crystal  space group  system  theory  remark  result
fluorinated monoclinic HfO2(-111), with 18.3 F per nm², then modified (O replaced by 2 F: 2.3 per nm²)  -  recoil ejection of HfF from the surface, kick away from the surface along its normal, on HfF as a whole, 4 Hf-F and 1 Hf-O anchoring bonds, Hf 2.01 Å below the topmost atom, 1.31 nm² cell, 0 K  r²SCAN molecular dynamics  not checked against measurements  est. post-escape outward K.E. of HfF3 (recoil energy 11.92 eV) 0.12 eV; est. post-escape outward K.E. of HfF3 (recoil energy 13.96 eV) 1.75 eV; est. post-escape outward K.E. of HfF3 (recoil energy 17.64 eV) 4.32 eV; est. post-escape outward K.E. of HfF3 (recoil energy 29.4 eV) 16.67 eV
germanium monotelluride  #160  polar rhombohedral structure, in compression along [2-1-10], other stresses relaxed  DFT (r2SCAN)  -  bond distance r_Ge–Te (bond stretched most by the load, compressive strain 10%) 3.567 Å; bond distance r_Ge–Te (bond stretched most by the load, compressive strain 12%) 3.635 Å
Ir(111)-(2×2) with 0.25 ML of O in fcc sites  -  C atom (in C7H9; bonded to 3 C) of the adsorbed product of the step Ru(EtCp)2 → Ru(EtCp)* + EtCp*, areal coverage of 0.98 per square nanometer  PBEsol ΔSCF on r²SCAN+rVV10 geometries  not checked against measurements; the product may have lower forms  core-level C 1s binding-energy shift (relative to C bonded to 3 C and Ru in gaseous Ru(EtCp)2, after adding the adsorbate-free surface's work function) -0.71 eV
bare Cu(110)  -  band of the rock of CH3 bonded to Si (the higher in wavenumber of 2 such; 3 modes per cell) at the reacting site after the step SiMe3(NMe2) → SiMe3* + NMe2*, 1.1 nm² cell  DFT-PBEsol  not checked against measurements; the product may have lower forms  IR band intensity per simulation cell (electric field along the surface normal) 55 km/mol
amorphous SiO2 surface with a coverage of 4.1 OH/nm²  -  etch step (*O)SiF3 + HCl(g) + NH3(g) → *OH + NH3(g) + SiClF3(g) (HCl breaking the last Si-O back bond, with NH3 as the proton's relay; once the site has reacted with 2 HF), Si site with initial Si-F bond lengths of 1.56, 1.57 and 1.57 Å and Si-O of 1.60 Å, cleavage of the 1.60 Å bond, 1.45 nm² surface cell  HSE06-D3(BJ)//r²SCAN+rVV10 with a ωB97M-V cluster correction  r2SCAN+rVV10 missed its lab check on barriers; a barrierless path may exist; a higher saddle may lie on the way; a proton is already shared or passed in the adsorbed state; one patch of a glass that a learned potential made; one site of one small amorphous model; the saddle covers only a later part of the step; the surface is metastable, as it has a lower form  activation energy from the adsorbed state 1.29 eV; effective barrier (largest energy rise from an earlier to a later state along the pathway, including desorption) 1.99 eV
the reaction CH3OH* → CH3O* + H* on Ru(10-15) precovered with 1.2 dmbd per nm²  -  1.69 nm² cell, dmbd: 2,3-dimethylbutadiene  RPBE//rev-vdW-DF2  the clean surface's cell may differ in width  ΔE_TS relative to the clean surface (gas-phase reference for both) 0.15 eV
zinc-blende indium(III) phosphide  -  carbon incorporated on the phosphorus sublattice next to a phosphorus-on-indium antisite defect (C_P–P_In), charge -1, C3v symmetry, local vibrational mode: the highest of 6, mainly a stretch of P-C  DFT (r2SCAN)  -  wave number within the harmonic approximation 762 1/cm; vibrational wavenumber in the harmonic approximation using a cell with 64 sites and a single k point 794 1/cm; vibrational frequency in the harmonic approximation with the defect's C labelled as ¹³C rather than ¹²C 738 1/cm
Si–N bond cleavage in the silicon nitride cluster model Si(NH2)(OH)2-NH2 by F⁻ with NH4⁺ in aqueous solution  -  3 extra explicit H2O, [preassociated etchant] = 1 M, associative mechanism  ωB97M-V/SMD//B3LYP-D4  this method missed its lab check; ωB97M-V's Si-N barriers are far below those from measured etch rates  Gibbs energy of activation at 25 °C taken as the largest increase from the reactants or any preceding minimum 40.9 kJ/mol; log10 k (Eyring, per bond, k in s⁻¹, 25 °C, 1 M preassociated etchant) 5.6
bare AlN(10-10)  -  surface Al atom (bonded to H and 3 N; 0.1 Å above the adsorbate-free surface's top heavy atom) beside reacted SiH3(NMe2) (split into C2H8NSi (on Al and N) and H (on Al)), coverage 1.08 per nm²  r²SCAN+rVV10  other products may be lower  Al-H bond distance 1.61 Å; Al-N bond length (min) 1.88 Å; largest bond length d(Al–N) 1.97 Å
gas-phase addition reaction Rh[MeC(NMe)2](CO)2 + PH3 → RhH[MeC(NMe)2](PH2)(CO)2  -  Me-amd: N,N'-dimethylacetamidinate  transition-state theory with Eckart tunneling on ωB97M-V//ωB97X-D3(BJ)  this method missed its lab check on rates; may be far slower at low pressure  log10 k_HPL at 100 °C (k in cm³/molecule/s) -23.1; log10 k_HPL at 200 °C (k in cm³/molecule/s) -21.1; log10 k_HPL at 300 °C (k in cm³/molecule/s) -19.7; log10 k_HPL at 400 °C (k in cm³/molecule/s) -18.8
ordered In0.25Al0.75P  #215  antimony incorporated on the indium sublattice (Sb_In), ordered phase of the alloy  DD-RSH-CAM  -  d_min(Sb–P), q = +2 2.50 Å; off-center displacement of Sb (charge state +2) 0.01 Å; d_min(Sb–P), q = +1 2.57 Å; off-center displacement of Sb (charge state +1) 0.01 Å; d_min(Sb–P), q = 0 2.64 Å; off-center displacement of Sb (charge state 0) 0.01 Å
Cr interstitial in hydrogenated amorphous silicon carbonitride (a-SiCN:H, 39 at.% H)  -  charge q = 0, average of all cells  DFT (r2SCAN)  the glass is a bond-switching model  Cr Bader charge, initial configuration of migration 1.03 e; M_tot at the migration IS 4 μB; NN distance of Cr (initial state, IS, of the migration path) 1.90 Å; strain energy of the glass in the initial state of migration 3.75 eV
adsorbate-free β-Ga2O3(010)  -  Si atom (in Cl4Si2; bonded to 2 Cl and Si, and to O of the surface; Si-Cl 2.05 to 2.09 Å, Si-Si 2.36 Å, Si-surface O 1.64 Å) of reacted Si2Cl6 (split into Cl4Si2 (on O) and 2 × Cl (on Ga)), areal coverage of 0.73 per square nanometer  HSE06 ΔSCF on r²SCAN+rVV10 geometries  not checked against measurements; the surface is metastable, as it has a lower form; other products may be lower  BE(Si 2p3/2) − BE(Si 2p3/2, Si bonded to 3 Cl and Si in Si2Cl6 gas) -1.46 eV
surface reaction Si2H6_ads → SiH3SiH2_ads + H_ads on Rh(211) with 5.6 × 10¹⁴ cm⁻² of preadsorbed Cl  -  surface cell area 1.07 nm²  harmonic transition-state theory on optB88-vdW//rev-vdW-DF2  the same calculation in rev-vdW-DF2 missed its lab check on clean surfaces' barriers; the saddle has no imaginary mode on a rigid slab; the saddle is mainly another motion than the bond's breaking  decadic logarithm of the reactive sticking coefficient at 300 °C in the absence of blocking by the layer -0.7
4H-SiC  P63mc  B on Si's site next to Sc on Si's site, 4H polytype, charge -1, spin 1/2, on the hexagonal site of Si and the quasi-cubic site of Si, about Cs symmetry, nucleus: C with 4 Si at 1.87 to 1.90 Å, 2.81 Å from the atom with the most spin, mean of 2 alike  r²SCAN on HSE06 geometries  -  Voronoi spin population of the atom 0.050 electrons
zirconium diboride  #191  vacancy-assisted silver migration, at a Zr lattice site with a paired Zr vacancy, rich limits bounded by the pure elements or by spontaneously forming vacancies, no competing compounds included  optB86b-vdW on r²SCAN geometries  the same calculation in r2SCAN missed its lab check; may not be converged with the cell's size; diffusion in real samples may be far faster  Zr-rich activation energy for diffusion via equilibrium vacancies 10.01 eV; B-rich activation energy for diffusion via equilibrium vacancies 6.86 eV
cubic BAs  F-43m  Mo on B's site, charge +1, 2 unpaired electrons  r²SCAN + T-matrix  not checked against measurements; leaves out scattering by the defect's spin or reorientation  lowest resonant phonon-scattering frequency, sharp or broad, from the scattering phase shifts 2.6 THz
bare (10-10) face of GaN  -  surface Ga atom (bonded to 3 N, and to O of the adsorbate; 0.1 Å below the adsorbate-free surface's top heavy atom; one of 2 alike) beside reacted H2O2 (split into HO2 (on Ga) and H (on N)), areal coverage of 1.01 per square nanometer  HSE06 ΔSCF on r²SCAN+rVV10 geometries  its lab check passed, but had no case like this; its calibration, in a metal, may not carry over; other products may be lower  Ga 2p3/2 core-level binding energy (CLBE, from the surface's pre-adsorption vacuum level, aligned to one measured peak) 1121.96 eV
an N vacancy with added 2 F near the interface of HfO2 on GaN(0001)  -  1.5 Å into the GaN from interface 1, the Ga face, (0001), of GaN against HfO2  DFT (r2SCAN)  one site in one model; the defect moves or rebonds away from this site; includes a wider rearrangement of the stack; not checked against measurements  binding energy (positive if bound) relative to 2 separate atoms of interstitial F 5.1 Å into the GaN (Fermi level at the VBM of GaN) 7.27 eV; binding energy (positive if bound) relative to 2 separate atoms of interstitial F 5.1 Å into the GaN (Fermi level at mid-gap of GaN) 7.06 eV; binding energy (positive if bound) relative to 2 separate atoms of interstitial F 5.1 Å into the GaN (Fermi level at the CBM of GaN) 4.69 eV
Al(CH3)3* dissociation into Al(CH3)2* and CH3* on Mo(110) with 4.5 preadsorbed N(CH3)2 per nm²  -  surface cell area 1.12 nm²  r²SCAN+rVV10//rev-vdW-DF2  the same calculation in rev-vdW-DF2 missed its lab check on clean surfaces' barriers; the layer rearranges into a higher form than its reference, and a lower one may exist; the barrier may be far too high, as the top wasn't joined to the reactant; no saddle, as the path falls straight to the products  energy barrier of the proposed pathway from the adsorbed reactant 0.97 eV; maximum energy along the proposed reaction path, relative to the gas-phase reactant 0.46 eV
Si3N4 on Si(001)  -  Si atom (bonded to 1 N at 1.82 Å and 2 Si at 2.36 to 2.45 Å; 3.2 Å from the defect's centre; 1.0 Å into the Si from the interface) at an N vacancy with added H (charge 0; 0.3 Å into the amorphous Si3N4 from the interface) in a stack  r²SCAN ΔSCF on HSE06 geometries  atoms' shifts narrowly missed their lab check; one small model of the interface; atoms move off their sites; the frozen core made Si's shifts 12% too large in test molecules  XPS binding-energy shift of Si 2p from the same atom's defect-free value -0.81 eV
a 6-layer stack of BN in Ab Ca Ab Bc Ca Ab stacking  -  sites lettered from the bottom, anions in capitals  DFT (LDA)  not checked against measurements  average electrostatic potential at the atoms of layer 2 relative to those of layer 1 (layers numbered from the bottom) -126.4 mV; average electrostatic potential at the atoms of layer 3 relative to those of layer 2 (layers numbered from the bottom) 142.6 mV; average electrostatic potential at the atoms of layer 4 relative to those of layer 3 (layers numbered from the bottom) 147.7 mV; average electrostatic potential at the atoms of layer 5 relative to those of layer 4 (layers numbered from the bottom) 147.8 mV; average electrostatic potential at the atoms of layer 6 relative to those of layer 5 (layers numbered from the bottom) 131.4 mV
β-Si3N4(0001) surface with 6.0 NH2/nm² and 6.0 NH/nm²  -  reaction N-SiCl3* + NH2 → N-SiCl2(NH2)* + Cl (ligand's substitution by a radical; following N-H* + SiCl4 → N-SiCl3* + HCl; the grafted Si is bonded to one NH of the surface), 1.50 nm² surface cell  rev-vdW-DF2//r²SCAN+rVV10  not checked against measurements  ΔE‡ (from the start of the path) 0.33 eV; apparent barrier referenced to separated reactants -0.02 eV; reverse barrier from the adsorbed products 1.56 eV; overall reaction barrier, maximum energy rise from any state to a subsequent state, including product desorption 1.61 eV
scission of surface-bound WO(C2H4)Cl3 into surface-bound WOCl3 and C2H4 on W(110)  -  -  RPBE//rev-vdW-DF2  this method puts whole depositions too far uphill  reaction energy for separately adsorbed reactants and products -1.13 eV